HSE06 (partly with r2SCAN force constants) + T-matrix and Boltzmann transport gives a Ni substitutional on Si in 3C-silicon carbide (F-43m, No. 216) (charge state -1, 3 unpaired electrons, free-carrier scattering neglected, defect concentration 1 × 10²⁰ cm⁻³) (remark: the same calculation in r2SCAN missed its lab check on dopants that give free carriers; the defect's scattering is probably a little low; leaves out scattering by the defect's spin or reorientation; may not be converged in the phonon mesh; from a small supercell, whose images affect the defect strongly) a LTC at room temperature with the defect modelled solely by changes in interatomic force constants of 378 W/mK. r2SCAN + T-matrix and Boltzmann transport predicts that a Ca substitutional on Sn in rutile tin dioxide (P4_2/mnm, No. 136) (-2 charge state, 1 × 10²⁰ defects per cm³, excluding scattering by free carriers, isotropic average) (remark: this method missed its lab check on dopants that give free carriers) has a lattice thermal conductivity at room temperature with defect scattering from the mass difference only of 41.4 W/mK. r2SCAN + T-matrix and Boltzmann transport predicts that a Si substitutional on Ga in wurtzite gallium nitride (P6_3mc, No. 186) (+1 charge state, 1 × 10²⁰ defects per cm³, excluding scattering by free carriers, isotropic average) (remark: this method missed its lab check on dopants that give free carriers) has a lattice thermal conductivity at room temperature with defect scattering from the mass difference only of 177 W/mK. r2SCAN + T-matrix and Boltzmann transport predicts that a substitutional Li dopant in diamond cubic silicon (Fd-3m, No. 227) (charge state -1, 2 unpaired electrons, free-carrier scattering neglected, defect concentration 1 × 10²⁰ cm⁻³) (remark: this method missed its lab check on dopants that give free carriers; leaves out scattering by the defect's spin or reorientation; rough, as its electronic state depends on the k-points; rough, as an atom is too loosely held to be harmonic) has a lattice thermal conductivity at room temperature with defect scattering from the mass difference only of 139 W/mK and a LTC at room temperature with the defect modelled solely by changes in interatomic force constants of 40.1 W/mK. r2SCAN + T-matrix and Boltzmann transport predicts that a H substitutional on O in alpha-aluminum oxide (R-3c, No. 167) (+1 charge state, 1 × 10²⁰ defects per cm³, excluding scattering by free carriers, isotropic average) (remark: this method missed its lab check on dopants that give free carriers; the defect's scattering is probably a little low) has a phonon thermal conductivity at room temperature with mean free paths limited to 20 nm by boundary scattering of 12.2 W/mK, a phonon thermal conductivity at room temperature with mean free paths limited to 100 nm by boundary scattering of 20.3 W/mK and a phonon thermal conductivity at room temperature with mean free paths limited to 1000 nm by boundary scattering of 30.2 W/mK. HSE06 (partly with r2SCAN force constants) + T-matrix and Boltzmann transport predicts that a La substitutional on Al in wurtzite aluminum nitride (N_defect = 1E+20 cm-3, zero defect charge) (remark: the same calculation in r2SCAN missed its lab check; from a small supercell, whose images affect the defect strongly) has a κ_lat perpendicular to c at room temperature of 105 W/mK and a lattice thermal conductivity along the c axis at room temperature of 110 W/mK. r2SCAN + T-matrix and Boltzmann transport predicts that a Fe interstitial defect in β-silicon nitride (isotropic average, +1 charge state, 3 unpaired spins, electron-phonon scattering not included) (remark: this method missed its lab check on dopants that give free carriers; the defect's scattering is probably a little low; leaves out scattering by the defect's spin or reorientation; this method makes the pure crystal's conductivity far too high) has a lattice thermal conductivity (LTC) with 1 × 10^17 defects/cm^3 at room temperature of 204 W/mK, a κL at room temperature with 1 × 10¹⁸ defects/cm³ of 201 W/mK, a κph (T = 300 K, n_def = 1 × 10¹⁹ cm⁻³) of 186 W/mK, a phonon thermal conductivity at room temperature and a defect density of 1 × 10²⁰ cm⁻³ of 145 W/mK and a phonon heat conductivity for 1 × 10²¹ defects per cubic centimeter at room temperature of 64.4 W/mK. PBEsol (partly with r2SCAN force constants) + T-matrix and Boltzmann transport gives a C substitutional on Al in B3 aluminum arsenide (N_defect = 1e20 cm^-3, charge state -1, free-carrier scattering omitted) (remark: the same calculation in r2SCAN missed its lab check on dopants that give free carriers; from a small supercell, whose images affect the defect strongly) a lattice thermal conductivity at room temperature with defect scattering from the mass difference only of 66.6 W/mK. HSE06 (partly with r2SCAN force constants) + T-matrix and Boltzmann transport gives a N substitutional on O in corundum-type gallium(III) oxide (charge state -1, free-carrier scattering neglected, directionally averaged) (remark: the same calculation in r2SCAN missed its lab check on dopants that give free carriers; the defect's scattering is probably a little low) a lattice thermal conductivity (LTC) with 1 × 10^17 defects/cm^3 at room temperature of 14.7 W/mK, a κL at room temperature with 1 × 10¹⁸ defects/cm³ of 14.7 W/mK, a κph (T = 300 K, n_def = 1 × 10¹⁹ cm⁻³) of 14.7 W/mK, a phonon thermal conductivity at room temperature and a defect density of 1 × 10²⁰ cm⁻³ of 14.4 W/mK and a phonon heat conductivity for 1 × 10²¹ defects per cubic centimeter at room temperature of 12.3 W/mK. HSE06 (partly with r2SCAN force constants) + T-matrix and Boltzmann transport gives a W substitutional on Ga in zinc-blende gallium phosphide (F-43m, No. 216) (N_defect = 1e20 cm^-3, charge state -1, free-carrier scattering omitted) (remark: the same calculation in r2SCAN missed its lab check on dopants that give free carriers; the defect's scattering is probably a little low; from a small supercell, whose images affect the defect strongly) a phonon thermal conductivity at room temperature with mean free paths limited to 20 nm by boundary scattering of 6.60 W/mK, a phonon thermal conductivity at room temperature with mean free paths limited to 100 nm by boundary scattering of 14.0 W/mK and a phonon thermal conductivity at room temperature with mean free paths limited to 1000 nm by boundary scattering of 25.9 W/mK. HSE06 (partly with r2SCAN force constants) + T-matrix and Boltzmann transport predicts that P on In's site in zinc-blende InAs (F-43m) (charge +2, no free-carrier scattering, 1e20 defects/cm³) (remark: the same calculation in r2SCAN missed its lab check on dopants that give free carriers) has a lattice thermal conductivity at room temperature with defect scattering from the mass difference only of 22.2 W/mK. HSE06 (partly with r2SCAN force constants) + T-matrix and Boltzmann transport predicts that a Zr substitutional on Al in zinc-blende aluminum phosphide (N_defect = 1e20 cm^-3, charge state +1, free-carrier scattering omitted) (remark: the same calculation in r2SCAN missed its lab check on dopants that give free carriers; the defect's scattering is probably a little low; from a small supercell, whose images affect the defect strongly) has a LTC at room temperature with the defect modelled solely by changes in interatomic force constants of 58.1 W/mK. r2SCAN + T-matrix and Boltzmann transport predicts that a Ga substitutional on Ge in rutile germania (N_defect = 1e20 cm^-3, charge state -1, free-carrier scattering omitted) (remark: this method missed its lab check on dopants that give free carriers; the defect's scattering is probably a little low) has a κ_lat perpendicular to c at room temperature of 43.1 W/mK and a lattice thermal conductivity along the c axis at room temperature of 68.5 W/mK. HSE06 (partly with r2SCAN force constants) + T-matrix and Boltzmann transport gives W on B's site in BN (F-43m) (neutral, 1 unpaired electron, 1e20 defects/cm³) (remark: the same calculation in r2SCAN missed its lab check; leaves out scattering by the defect's spin or reorientation; from a small supercell, whose images affect the defect strongly; the force constants are rough) a phonon thermal conductivity at room temperature with mean free paths limited to 20 nm by boundary scattering of 55.5 W/mK, a phonon thermal conductivity at room temperature with mean free paths limited to 100 nm by boundary scattering of 132 W/mK and a phonon thermal conductivity at room temperature with mean free paths limited to 1000 nm by boundary scattering of 218 W/mK. r2SCAN + T-matrix and Boltzmann transport gives an O substitutional on Sb in AlSb (aluminum antimonide) (F-43m, No. 216) (charge state -1, off-center O, free-carrier scattering neglected, defect concentration 1×10²⁰ cm⁻³) (remark: this method missed its lab check on dopants that give free carriers) a lattice thermal conductivity at room temperature with defect scattering from the mass difference only of 32.3 W/mK. r2SCAN + T-matrix and Boltzmann transport predicts that a vacant Ge lattice site in zinc-blende Ge0.5Si0.5 (F-43m, No. 216) (ordered approximant, net defect charge +2 e, e-ph scattering omitted) (remark: this method missed its lab check on dopants that give free carriers; the real, disordered material conducts heat much less well; a lower structure may have been missed; this charge state may not be the stable one; rough, as an atom is too loosely held to be harmonic; sensitive to a small gap between the defect's levels) has a lattice thermal conductivity (LTC) with 1 × 10^17 defects/cm^3 at room temperature of 124 W/mK, a κL at room temperature with 1 × 10¹⁸ defects/cm³ of 105 W/mK, a κph (T = 300 K, n_def = 1 × 10¹⁹ cm⁻³) of 63.5 W/mK and a phonon thermal conductivity at room temperature and a defect density of 1 × 10²⁰ cm⁻³ of 23.6 W/mK. r2SCAN + T-matrix and Boltzmann transport gives a substitutional Hf dopant in diamond-cubic germanium (Fd-3m, No. 227) (zero net charge, vacancy-interstitial-type complex with hafnium off-center, concentration 1x10^20 cm^-3) (remark: this method missed its lab check; rough, as its electronic state depends on the k-points) a lattice thermal conductivity at room temperature with defect scattering from the mass difference only of 42.0 W/mK and a LTC at room temperature with the defect modelled solely by changes in interatomic force constants of 17.3 W/mK. PBEsol (partly with r2SCAN force constants) + T-matrix and Boltzmann transport predicts that a substitutional Cd dopant in cubic diamond (carbon) (N_defect = 1e20 cm^-3, charge state -2, free-carrier scattering omitted) (remark: the same calculation in r2SCAN missed its lab check on dopants that give free carriers; from a small supercell, whose images affect the defect strongly) has a lattice thermal conductivity at room temperature with defect scattering from the mass difference only of 536 W/mK and a LTC at room temperature with the defect modelled solely by changes in interatomic force constants of 826 W/mK. r2SCAN + T-matrix and Boltzmann transport predicts that a H interstitial defect in baddeleyite-type hafnia (charge state +1, free-carrier scattering neglected, directionally averaged) (remark: this method missed its lab check on dopants that give free carriers; the defect's scattering is probably a little low; the host's anharmonic force constants fit less well than usual) has a lattice thermal conductivity (LTC) with 1 × 10^17 defects/cm^3 at room temperature of 13.0 W/mK, a κL at room temperature with 1 × 10¹⁸ defects/cm³ of 13.0 W/mK, a κph (T = 300 K, n_def = 1 × 10¹⁹ cm⁻³) of 13.0 W/mK, a phonon thermal conductivity at room temperature and a defect density of 1 × 10²⁰ cm⁻³ of 12.5 W/mK and a phonon heat conductivity for 1 × 10²¹ defects per cubic centimeter at room temperature of 9.63 W/mK. PBEsol (partly with r2SCAN force constants) + T-matrix and Boltzmann transport predicts that a B substitutional on Zn in ZnInGaO4 (indium gallium zinc oxide) (R3m, No. 160) (ordered host, 1×10²⁰ defects per cm³ in charge state +1, excluding free-carrier scattering) (remark: the same calculation in r2SCAN missed its lab check on dopants that give free carriers; the defect's scattering is probably a little low; the real, disordered material conducts heat much less well) has a κ_lat perpendicular to c at room temperature of 20.1 W/mK and a lattice thermal conductivity along the c axis at room temperature of 15.7 W/mK. PBEsol (partly with r2SCAN force constants) + T-matrix and Boltzmann transport predicts that Gd on Mg's site in MgO (Fm-3m) (charge +1, no free-carrier scattering) (remark: the same calculation in r2SCAN missed its lab check on dopants that give free carriers; the defect's scattering is probably a little low) has a lattice thermal conductivity (LTC) with 1 × 10^17 defects/cm^3 at room temperature of 54.2 W/mK, a κL at room temperature with 1 × 10¹⁸ defects/cm³ of 53.8 W/mK, a κph (T = 300 K, n_def = 1 × 10¹⁹ cm⁻³) of 50.5 W/mK, a phonon thermal conductivity at room temperature and a defect density of 1 × 10²⁰ cm⁻³ of 35.8 W/mK and a phonon heat conductivity for 1 × 10²¹ defects per cubic centimeter at room temperature of 13.7 W/mK. HSE06 (partly with r2SCAN force constants) + T-matrix and Boltzmann transport predicts that an In substitutional on Be in bromellite (beryllium oxide) (charge state -1, free-carrier scattering neglected, directionally averaged) (remark: the same calculation in r2SCAN missed its lab check on dopants that give free carriers; the defect's scattering is probably a little low; from a small supercell, whose images affect the defect strongly) has a lattice thermal conductivity (LTC) with 1 × 10^17 defects/cm^3 at room temperature of 381 W/mK, a κL at room temperature with 1 × 10¹⁸ defects/cm³ of 366 W/mK, a κph (T = 300 K, n_def = 1 × 10¹⁹ cm⁻³) of 285 W/mK, a phonon thermal conductivity at room temperature and a defect density of 1 × 10²⁰ cm⁻³ of 107 W/mK and a phonon heat conductivity for 1 × 10²¹ defects per cubic centimeter at room temperature of 23.6 W/mK. HSE06 (partly with r2SCAN force constants) + T-matrix and Boltzmann transport predicts that a Te substitutional on As in zinc-blende gallium arsenide (F-43m, No. 216) (N_defect = 1e20 cm^-3, charge state +1, free-carrier scattering omitted) (remark: the same calculation in r2SCAN missed its lab check on dopants that give free carriers; the defect's scattering is probably a little low) has a LTC at room temperature with the defect modelled solely by changes in interatomic force constants of 40.3 W/mK. r2SCAN + T-matrix and Boltzmann transport gives B on In's site in bixbyite In2O3 (Ia-3) (C2-symmetric In site, neutral, B relaxed off the site, like an interstitial beside a vacancy) (remark: this method missed its lab check; rough, as it's largely extrapolated to long waves) a phonon heat conductivity for 1 × 10²¹ defects per cubic centimeter at room temperature of 4.50 W/mK.